First-principles data

At the GGA-PBEsol level, TiO2 (P42/nmc) (at 8 GPa) shows a cell length a of 3.337 Å, a unit-cell parameter c of 4.980 Å, a volumetric mass density of 4.782 g/cm³, an average nearest-neighbour interatomic distance of 1.887 Å, a smallest first-neighbour distance of titanium of 1.887 Å and a maximum first-shell Ti–neighbour separation r_max of 1.887 Å. In the lab, TiO2 (rutile, P42/mnm) at ambient pressure shows a density of 4.25 g/cm³ (synthetic).
According to PET-OMat-S (machine-learned potential), ordered Mg0.875Zn0.125O (#10) has a V/N of 10 Å³ per atom.
According to GGA-PBEsol, ordered Sc0.5In0.5N (#123) has a B_0 of 194 GPa.
According to GGA-PBEsol, Hf2ZrTiO8 (C222) (+3% biaxial strain in the (001) plane) has a maximum first-shell Ti–neighbour separation r_max of 2.072 Å and a lattice strain perpendicular to the (001) planes of -3.668 %.